Calculated properties

Crystal & System & Method & Remark & Result \\
\hline
pristine (100) surface of TiN & reaction Mo(CO)6 → Mo(CO)5* + CO* at a full inhibitor layer of ethanol (bound by EtOH → C2H5O* + ½ H2; 6.7 per nm²), supercell area 1.78 nm², p_gas = 10 Pa & transition-state theory on rev-vdW-DF2//r²SCAN+rVV10 & not checked against measurements; from a constrained structure, not a true saddle; with estimated vibrations & log10(k_−1/s⁻¹) for the reverse step at 250 °C 3.2 \\
non-crystalline HfO2 with 6.7 surface OH groups per square nanometer & reaction O-H* + LaCp3 → O-La(C5H5)2* + CpH (LaCp3 = tris(cyclopentadienyl)lanthanum) at a full inhibitor layer of aniline (bound by aniline + OH* → C6H6N* + H2O; 4.2 per nm²), less one molecule per cell,, 1.19 nm² of surface per supercell & r²SCAN+rVV10 & not checked against measurements; a surface atom is drawn up, over an unknown barrier; an unconfirmed saddle; one patch of a glass that a learned potential made & saddle-point energy relative to the isolated reactants 1.06 eV; transition-state energy relative to the adsorbed state 2.22 eV; transition-state energy difference between the inhibited and uninhibited surfaces (inhibited − uninhibited, each at its best site) 2.19 eV \\